Computed values

r2SCAN+D3(BJ) predicts that TaWS4 (Pmma) has an energy of formation of -1.13 eV per atom.
optB88-vdW predicts that the Si_Al defect in ZrCu4Al (F-43m) (1 in 4) has a density of states within about 0.4 eV of the Fermi level of 0.613 states/eV per atom.
r²SCAN predicts that the Pd_Sc (q = 0) defect in Sc3Pd2In4 (P-6) (27-atom cell, from the pure elements) has a defect formation energy of 1.44 eV.
r²SCAN gives a neutral Ge vacancy (site 2 of 4) in Y3Fe2Ge7 (P2/m) (24-atom cell) a density of states within about 0.4 eV of the Fermi level of 0.561 states/eV per atom, a spin polarisation near the Fermi level of -23.54 %, a net spin moment of the cell of 6.853 μB and a largest spin moment on one atom of 2.090 μB.
r²SCAN gives ScRuPtSn (I-4m2) a lattice constant a of 4.318 Å, a lattice constant c of 7.191 Å, a density of 11.39 g/cm³, a mean distance to the nearest neighbour of 2.809 Å and a shortest distance between two atoms of 2.809 Å.
r²SCAN gives Y2P2TeSe (P-1) a volume of 23.4 Å³ per atom.
BLYP gives the (001) face of CrNi2 (I4/mmm) (5.3 Å film) (remark: doubtful: it includes the strain energy of another functional's geometry) a surface energy of 1.56 J/m².
GGA-PBEsol predicts that the (11-20) face of InSn3 (P-6m2) (9.9 Å film) has a work function of 4.04 eV.
MACE-MPA-0 (machine-learned potential) gives In3Ga2PSb4 (R3m) an energy of formation of -0.10 eV per atom.
GGA-PBEsol predicts that TaCo8 (I4/mmm) has a density of states within about 0.4 eV of the Fermi level of 1.168 states/eV per atom, a spin polarisation near the Fermi level of -52.24 % and a largest spin moment on one atom of 1.381 μB.
HLE17 predicts that Co2AlSi2 (P-3m1) has a density of states within about 0.4 eV of the Fermi level of 0.327 states/eV per atom.
PET-OMat-S (machine-learned potential) predicts that La2RuCo3 (P63/mmc) has an elastic constant C44 of 14.34 GPa, a Poisson's ratio (Hill average) of 0.433, a longitudinal speed of sound in a polycrystal of 3.449 km/s, a transverse speed of sound in a polycrystal of 1.186 km/s and an elastic Debye temperature of 156.2 K.
GGA-PBEsol predicts that the La_Ta (q = 0) defect in LaTa2Ir2 (I4/mmm) (25-atom cell) has a density of states within about 0.4 eV of the Fermi level of 0.595 states/eV per atom.
r²SCAN predicts that a (010) slab of Hf2NiGeSi (about 8 Å thick (on the ordered crystal's own axes)) has a work function of 4.40 eV.
r²SCAN gives the (10-11) face of Au7Ag6 (R-3m) (9.3 Å film) a work function of 4.57 eV.
HSE predicts that the (10-10) face of HfPo (P6_3/mmc) (6.4 Å film) has an ionization potential of 3.89 eV.
HSE gives the (100) surface of GaAl4N5 (I-4) (7.0 Å film) a surface energy of 4.29 J/m².
LDA predicts that the Cl_S defect in CsAu3S2 (P-3m1) (1 in 12) (remark: doubtful: it includes the strain energy of another functional's geometry) has a substitution energy of 0.97 eV.
WC gives the (100) surface of CoSn4 (P4/nbm) (12.4 Å film) a calculated band gap of 0.00 eV.
LAK predicts that a neutral B interstitial in RhPd7 (Fm-3m) (32-atom cell, Rh-rich) (remark: doubtful: it includes the strain energy of another functional's geometry) has a defect formation energy of -0.36 eV.
HLE17 gives the P_O defect (next to 1 Nb) in wolframite indium niobate (1 in 16) a net spin moment of the cell of 1.001 μB and a largest spin moment on one atom of 0.437 μB.
N12-SX gives Ta2Cr2O11 (R-3m) a calculated band gap of 3.22 eV.
GGA-PBEsol predicts that BaPdSn3 (I4mm) has a volume of 26.4 Å³ per atom.
optB88-vdW gives the (101) face of La3Ta2N6 (I4/mmm) (7.9 Å film) (remark: doubtful: it includes the strain energy of another functional's geometry) a surface energy of 1.50 J/m².